GaP in P6$_{3}$/mmc by DFT (PBE) -> E$_{f}$ 0.0 eV atom⁻¹; vs lab value: GaP (sphalerite, F-43m): formation enthalpy -24.8 kcal/mol (298 K, from cell with red phosphorus, emf)
CdHgPb3Se5 in Imm2 by PET-MAD-S 1.6 (machine-learned potential) -> E$_{f}$ -0.4 eV atom⁻¹
Fe$_{3}$CoB$_{4}$ in C222 by PET-OMat-S (machine-learned potential) -> E$_{f}$ -0.4 eV atom⁻¹
Zn3SeTe2 in P3m1 by DFT (PBE) -> E$_{f}$ -0.5 eV atom⁻¹
PtHg in P4/mmm by r2SCAN meta-GGA -> E$_{f}$ 0.0 eV atom⁻¹
Ga$_{2}$CS in R3m by DFT-LDA -> E$_{f}$ -0.1 eV atom⁻¹
HfSnO4 in R-3m by r2SCAN meta-GGA -> E$_{f}$ -2.7 eV atom⁻¹
Al4TeSeS2 in Fmm2, No. 42 by DFT (PBE) (remark: doubtful: it includes the strain energy of another functional's geometry) -> E$_{f}$ -0.5 eV atom⁻¹
ZrCuP in P$\bar{6}$2m by DFT (PBE) -> E$_{f}$ -0.8 eV atom⁻¹
ZrTa$_{3}$Si$_{4}$ in Pmm2 by DFT-LDA -> E$_{f}$ -0.4 eV atom⁻¹
Sr$_{2}$NiMoS$_{6}$ in Fm$\bar{3}$m by RPBE (remark: doubtful: it includes the strain energy of another functional's geometry) -> E$_{f}$ -0.9 eV atom⁻¹
NaLaTi2O6 in Fm-3m by SevenNet-0 (machine-learned potential) -> E$_{f}$ -3.0 eV atom⁻¹
KZnInH$_{6}$ in P$\bar{6}$m2 by r2SCAN meta-GGA -> E$_{f}$ 0.2 eV atom⁻¹
NbRe$_{3}$S$_{4}$Se$_{4}$ in Pm by r2SCAN meta-GGA (remark: doubtful: it includes the strain energy of another functional's geometry) -> E$_{f}$ -0.6 eV atom⁻¹
In$_{5}$GaAs$_{6}$ in Cm by AM05 -> E$_{f}$ -0.2 eV atom⁻¹
TbNiPb4 in Cmcm by DFT (PBE) -> E$_{f}$ -0.1 eV atom⁻¹
HfTiNbN3 in P3m1 by r2SCAN meta-GGA (remark: doubtful: it includes the strain energy of another functional's geometry) -> E$_{f}$ -1.7 eV atom⁻¹
rock-salt SnSe in Fm-3m by RPBE -> E$_{f}$ -0.4 eV atom⁻¹; vs lab value: SnSe (Pnma): formation enthalpy -21.7 kcal/mol, or -0.471 eV/atom (298 K, hot-zone calorimetry)
Li$_{2}$NbBiO$_{6}$ in R3 by PW91 (remark: doubtful: it includes the strain energy of another functional's geometry) -> E$_{f}$ -1.8 eV atom⁻¹
AuScTe$_{2}$ in P$\bar{3}$m1 by r2SCAN+rVV10 -> E$_{f}$ -0.8 eV atom⁻¹
Cd$_{2}$ZnBr$_{6}$ in P$\bar{3}$m1 by DFT-LDA -> E$_{f}$ -1.1 eV atom⁻¹
Sn$_{3}$Ge$_{2}$Si in P3m1 by DFT-LDA -> E$_{f}$ 0.1 eV atom⁻¹
InGaNAs in I2$_{1}$2$_{1}$2$_{1}$ by SevenNet-0 (machine-learned potential) -> E$_{f}$ 0.0 eV atom⁻¹
TaNbN$_{2}$ in P321 by MACE-MPA-0 (machine-learned potential) -> E$_{f}$ -1.0 eV atom⁻¹
MgZnSe$_{2}$ in R3m by DFT (PBEsol) -> E$_{f}$ -0.9 eV atom⁻¹
Ti$_{4}$Fe$_{6}$CoGe$_{6}$ in Im$\bar{3}$m by DFT (PBE) -> E$_{f}$ -0.4 eV atom⁻¹
CaCdSn2 in Amm2 by LAK (remark: doubtful: it includes the strain energy of another functional's geometry) -> E$_{f}$ -0.1 eV atom⁻¹
Hf2Zr2C3N in R-3m by PET-MAD-S 1.6 (machine-learned potential) -> E$_{f}$ -1.4 eV atom⁻¹
Cs$_{2}$RbI$_{3}$ in I4/mmm by DFT (PBE) -> E$_{f}$ -1.7 eV atom⁻¹
MnPd$_{2}$As in Fm$\bar{3}$m by MS2 (remark: doubtful: it includes the strain energy of another functional's geometry) -> E$_{f}$ -0.3 eV atom⁻¹
CaZnGeSb$_{2}$ in P$\bar{6}$m2 by rev-vdW-DF2 -> E$_{f}$ -0.3 eV atom⁻¹
SnGe in P63/mmc by DFT (PBEsol) (remark: doubtful: it relaxed to a cell whose proportions differ from the given one's by over 8%) -> E$_{f}$ 0.1 eV atom⁻¹